crystal & space group & functional & remark & mixing enthalpy with respect to R3m ZnSiN2 and R3m MgSiN2 [meV atom⁻¹] \\
\hline
Zn2MgSi3N6 & Cm & PBE+D3 & doubtful: it includes the strain energy of another functional's geometry & -8.411 \\